First-principles data

Q: What does GW (G₀W₀@HSE06) give for triclinic Li4AlGa3O8 (No. 1)?
A: The calculated E_g is 6.77 eV.

Task: estimate the MN12-L result for tetragonal CdHgSe2 (No. 123) (constrained to the CdHgS2 lattice).
Answer: calculated E_g 0.00 eV

Q: What does rev-vdW-DF2 give for monoclinic Bi3SbSe2Te4 (No. 6) ((010) in-plane biaxial strain of +2%) (remark: doubtful: the gap is so narrow that the bands may be crossed or inverted)?
A: The calculated E_g is 0.14 eV.

Q: What does DFT-PBEsol give for Mo3Al2 (P4/mbm)?
A: The electronic DOS in a window of about ±0.2 eV centered on the Fermi energy is 0.834 states/eV per atom.

Task: estimate the DFT-r2SCAN result for tetragonal MnFe3Ni12 (No. 123) (constrained to the MnPd3Ni12 lattice).
Answer: transverse wave speed c_T in a polycrystalline solid 3.296 km/s and Debye temperature from elastic constants 481.3 K

Task: estimate the r2SCAN+rVV10 result for CoPtNi6Si8 (Pm) (remark: doubtful: it includes the strain energy of another functional's geometry).
Answer: formation energy -0.52 eV/atom

Q: What does DFT-r2SCAN give for tetragonal CaTiN2 (No. 141)?
A: The reflectance R at λ = 589 nm is 36.36 %, the real part of the complex refractive index at 589 nm is 3.742, the extinction coefficient at 589 nm is 1.015, the real part of the complex refractive index at 193 nm is 1.612 and the extinction coefficient at 193 nm is 1.663.

Q: What does MS1 give for chalcopyrite MgGeP2?
A: The photon energy at which the absorption coefficient reaches 10 μm⁻¹ is 2.748 eV, the reflectance R at λ = 589 nm is 27.84 %, the real part of the complex refractive index at 589 nm is 3.234, the extinction coefficient at 589 nm is 0.000, the real part of the complex refractive index at 193 nm is 1.806 and the extinction coefficient at 193 nm is 2.408.

Q: What does DFT-PBEsol give for tetragonal UPdSb2 (No. 129)?
A: The formation energy is -0.40 eV/atom.

Task: estimate the DFT-PBEsol result for Cu3Pd3C2 (R32).
Answer: electronic DOS in a window of about ±0.2 eV centered on the Fermi energy 0.432 states/eV per atom

Task: estimate the rSCAN result for cubic NaTlMnH6 (No. 216) (remark: not the ground state; doubtful).
Answer: direction-averaged hole mass m_h (harmonic mean) 0.908 mₑ

Task: estimate the MS-PBEl result for orthorhombic Sc2O2Se (No. 71).
Answer: formation energy -2.97 eV/atom

Q: What does PET-MAD-S 1.6 (machine-learned potential) give for tetragonal Ta4ZrC4 (No. 87) (remark: without LO-TO splitting)?
A: The highest phonon wavenumber at q = 0 (without LO–TO splitting) is 632 cm⁻¹.

Q: What does DFT-r2SCAN give for monoclinic CrV3P4 (No. 6) ((001) in-plane biaxial strain of -2%)?
A: The half-trace of the in-plane stress tensor (compression negative) is -6.111 GPa.

Task: estimate the WC result for trigonal Cs2AgCoCl6 (No. 164).
Answer: direction-averaged hole mass m_h (harmonic mean) 3.332 mₑ

Q: What does DFT-r2SCAN give for KRbCd2Ru2Cl12 (C2)?
A: The volume is 28.9 Å^3/atom.